Calculated properties

1. scheelite-type NaIO<sub>4</sub> (I4<sub>1</sub>/a): r2SCAN+rVV10 net spin moment 0.00 μB per atom